formula & system & method & remark & result \\
\hline
surface reaction Al(C2H5)3Br(ads) + TaBr4(ads) → Al(C2H5)2Br(ads) + Ta(C2H5)Br4(ads) on Al-terminated Al3Ta(110) & - & optB88-vdW//rev-vdW-DF2 & this method puts whole depositions too far uphill & energy change of the surface reaction, each species adsorbed on its own 0.51 eV \\
Si(100)-(2×1), with one H on each dimer atom & etch step (*Si)2(*SiH)SiH + H(g) → (*Si)2SiH2 + *SiH• (H• breaking the Si-Si dimer bond), 1.18 nm² cell & RPBE//r2SCAN+rVV10 & not checked against measurements & product energy with respect to the separated reactants -1.08 eV \\
clean iridium (111) surface & reaction BuSH → SBu* + H* (by S-H scission; BuSH = butanethiol), 1.02 nm² surface unit cell & r2SCAN+rVV10 & not checked against measurements & ΔE, separated reactants → adsorbed products -2.78 eV \\
the reaction CH3* + O* → CH2* + OH* on Ru(10-15) & - & RPBE//rev-vdW-DF2 & not checked against measurements & energy change of the surface reaction, each species adsorbed on its own 0.40 eV \\
the reaction Ru(acac)2(CO)* → Ru(acac)(CO)* + acac* on Al-terminated RuAl(100) & acac: acetylacetonate & RPBE//rev-vdW-DF2 & this method puts whole depositions too far uphill & energy change of the surface reaction, each species adsorbed on its own -0.14 eV \\
reaction Ta((CH3)3CNH)(NH2)* → Ta((CH3)3CN)(NH2)* + H* on N-terminated ε-TaN(10-11) & - & RPBE//rev-vdW-DF2 & this method puts whole depositions too far uphill & energy change of the surface reaction, each species adsorbed on its own -1.05 eV \\
decomposition of surface-bound CH3NH2 to surface-bound CH3 and NH2 on silicon-terminated C54-TiSi2(111) & - & r2SCAN+rVV10//rev-vdW-DF2 & not checked against measurements & energy change of the surface reaction, each species adsorbed on its own -0.79 eV \\
CH2C(CH2)NCH(ads) → CH2C(CH2)N(ads) + CH(ads) on CoSi2(111) with Si termination & - & r2SCAN+rVV10//rev-vdW-DF2 & not checked against measurements & energy change of the surface reaction, each species adsorbed on its own 0.08 eV \\
*CH3C(CH)CH2 → *CH3C(CH)CH + *H on the Al/Rh-terminated RhAl(110) facet & - & r2SCAN+rVV10//rev-vdW-DF2 & not checked against measurements & energy change of the surface reaction, each species adsorbed on its own 0.03 eV \\
clean Si(001)-2×1, strained by −3.0% in its plane & reaction P (second layer) + Si (top layer) → P (top layer) + Si (second layer) (direct exchange between the top two layers; the two bonded atoms swap places directly, with no adatom or vacancy to help), 2.22 nm² cell & r2SCAN+rVV10 & not checked against measurements & energy of reaction -0.69 eV; ΔE to the best-site product found -0.75 eV \\
bare W(110) & reaction Ru(chd)(CO)3 → Ru(chd)(CO)2* + CO* (Ru(chd)(CO)3 = tricarbonyl(1,3-cyclohexadiene)ruthenium), 1.13 nm² cell & optB88-vdW//r2SCAN+rVV10 & not checked against measurements & ΔE, separated reactants → adsorbed products -4.88 eV \\
reaction Co(acac)3* → Co(acac)2* + acac* on Al/Co-terminated CoAl(110) & acac: acetylacetonate & rev-vdW-DF2 & this method puts whole depositions too far uphill & energy change of the surface reaction, each species adsorbed on its own -1.60 eV \\
amorphous Si3N4 with 4.3 NH2 and 4.3 NH per nm² & reaction [CH3O3S]* + MoO2Cl2 → Cl* + [CH3O3S]MoO2Cl at a full inhibitor layer of methanesulfonic acid (bound by MeSO3H + NH2* → CH3SO3* + NH3; 3.4 per nm²), 1.16 nm² cell & r2SCAN+rVV10 & not checked against measurements; its edge-sharing tetrahedra may be unusually reactive; one patch of a glass that a learned potential made; the slab has a lower form & ΔE, separated reactants → adsorbed products -0.07 eV; energy of the separated products relative to the separated reactants 0.81 eV \\
SiClCH3* → CH3* + SiCl* reaction on silicon-terminated MnP-type RhSi(011) (axes b < a < c) & - & optB88-vdW//rev-vdW-DF2 & not checked against measurements & energy change of the surface reaction, each species adsorbed on its own 0.11 eV \\
CH3NCH(ads) → CH3NC(ads) + H(ads) on the Mo(321) surface & - & optB88-vdW//rev-vdW-DF2 & not checked against measurements & energy change of the surface reaction, each species adsorbed on its own -0.44 eV \\
reaction Ti(CH3CH(CH2)CH3)(N(CH3)2)2Cl* → Ti(CH3C(CH2)CH3)(N(CH3)2)2Cl* + H* on Al-terminated γ-TiAl(110) & - & RPBE//rev-vdW-DF2 & this method puts whole depositions too far uphill & energy change of the surface reaction, each species adsorbed on its own 0.40 eV \\
non-crystalline HfO2 with 6.7 surface OH groups per square nanometer & reaction O-[C3H9Si]* + MoO2Cl2 → O-MoOCl2(O[C3H9Si])* at a full inhibitor layer of (dimethylamino)trimethylsilane (bound by SiMe3(NMe2) + H* → SiC3H9* + C2H7N; 2.5 per nm²), 1.19 nm² surface unit cell & r2SCAN+rVV10 & not checked against measurements; one patch of a glass that a learned potential made & ΔE, separated reactants → adsorbed products -1.06 eV \\
elementary step CH* -> C* + H* on the Co(0001) surface & - & RPBE//rev-vdW-DF2 & not checked against measurements & energy change of the surface reaction, each species adsorbed on its own 0.44 eV \\
*CH3CH2CHC → *CH3CHCHC + *H on the N/Ti-terminated TiN(100) facet & - & r2SCAN+rVV10//rev-vdW-DF2 & not checked against measurements & energy change of the surface reaction, each species adsorbed on its own 0.70 eV \\
formation of Mo(HBr)(NH)Br3* from Mo(NH2)Br4* on the Mo/N-terminated (001) surface of β-Mo2N & - & r2SCAN+rVV10//rev-vdW-DF2 & this method puts whole depositions too far uphill; may include the slab's own magnetism & energy change of the surface reaction, each species adsorbed on its own 1.79 eV \\
the reaction CHCHCHCHCHCH* → CHCHCHCHCHC* + H* on Ni(111) & - & r2SCAN+rVV10//rev-vdW-DF2 & not checked against measurements & energy change of the surface reaction, each species adsorbed on its own 0.02 eV \\
elementary step Al(N(CH3)2)2(Me-amd)* → Al(N(CH3)2)2* + Me-amd* on the mixed Al/Ni termination of NiAl(110) & Me-amd: N,N'-dimethylacetamidinate & rev-vdW-DF2 & this method puts whole depositions too far uphill & energy change of the surface reaction, each species adsorbed on its own 0.08 eV \\
methylated a-SiO2 slab modeling SiOCH, bearing 2.8 Si-CH3 groups and 1.4 OH groups per nm² & reaction O-H* + Ru(acac)3 → O-Ru(acac)2* + Hacac (Ru(acac)3 = tris(acetylacetonato)ruthenium) at a full inhibitor layer of (dimethylamino)trimethylsilane (bound by SiMe3(NMe2) + H* → SiC3H9* + C2H7N; 0.7 per nm²), 1.45 nm² surface unit cell & optB88-vdW//r2SCAN+rVV10 & not checked against measurements; one patch of a glass that a learned potential made; the separated products may be too high; the slab may have a lower form & energy of the separated products relative to the separated reactants 1.04 eV \\
clean copper (111) surface & reaction Mo(NMe2)4 → Mo(NMe2)3* + NMe2* (Mo(NMe2)4 = tetrakis(dimethylamido)molybdenum), 0.88 nm² surface unit cell & optB88-vdW//r2SCAN+rVV10 & not checked against measurements & energy change from isolated reactants to adsorbed products, surface annealed -1.53 eV \\
Si0.5Ge0.5(100)(2×1) with one F per dimer atom & etch step (*Si)2(*SiF)GeF + F2(g) → (*Si)(*SiF)GeF2 + *SiF (F2 breaking the Ge-Si back bond), bonded neighbors of one Ge in the initial state: F (1.74 Å), Si (2.40 Å), Si (2.41 Å), Si (2.46 Å), lateral cell area 1.22 nm² & HSE06-D3(BJ)//r2SCAN+rVV10 & not checked against measurements; one random arrangement of the alloy & product energy with respect to the separated reactants -6.13 eV \\
non-crystalline Ta2O5 with 4.7 surface OH groups per square nanometer & reaction O-H* + Ru(tmm)(CO)3 → O-Ru(CO)3(tmm·H)* (Ru(tmm)(CO)3 = tricarbonyl(trimethylenemethane)ruthenium) at a full inhibitor layer of butanethiol (bound by BuSH + OH* → C4H9S* + H2O; 3.1 per nm²), less one molecule per cell,, 1.27 nm² surface unit cell & rev-vdW-DF2//r2SCAN+rVV10 & not checked against measurements; one patch of a glass that a learned potential made; the slab has a lower form & ΔE, separated reactants → adsorbed products -0.74 eV \\
F-covered Ti(0001) (0.8 F atoms per nm² on the terrace) & etch step *TiF + *F → TiF2(g) (the Ti is an adatom, and takes F from the terrace), surface unit cell of 1.19 nm² & RPBE//r2SCAN+rVV10 & not checked against measurements; its electronic state is in doubt; r2SCAN+rVV10's magnetism here may be an artefact; the open-shell product is less sure & energy of reaction with the products at infinite separation 3.27 eV; ΔE_des of the gaseous product 2.73 eV; E_des (from the most stable adsorbed form found) 3.26 eV \\
dissociation of adsorbed SiClF into SiF* and Cl* on Si-terminated TaSi2(10-12) & - & rev-vdW-DF2 & not checked against measurements & energy change of the surface reaction, each species adsorbed on its own -0.62 eV \\
BF* + H* → HF* + B* on Rh(211) & - & RPBE//rev-vdW-DF2 & not checked against measurements & energy change of the surface reaction, each species adsorbed on its own 1.36 eV \\
the reaction Hf(NH2)Br* → Hf(NH)Br* + H* on Hf/N-terminated HfN(100) & - & r2SCAN+rVV10//rev-vdW-DF2 & this method puts whole depositions too far uphill; the program warned about an electronic state & energy change of the surface reaction, each species adsorbed on its own -0.54 eV \\
Ge(001)-(2×1):H surface, apart from the reacting sites & reaction GeH2(g) → GeH2* (addition to dangling bonds; the Ge atom bridges the two sites) at the two atoms of one dimer (bare Ge and bare Ge), surface cell area 2.56 nm² & RPBE//r2SCAN+rVV10 & not checked against measurements & E_rxn (product vs. separated reactants) -1.77 eV \\
the reaction AlHCl* → AlCl* + H* on Al-terminated Al3Ti(110) & - & RPBE//rev-vdW-DF2 & this method puts whole depositions too far uphill & energy change of the surface reaction, each species adsorbed on its own 0.12 eV \\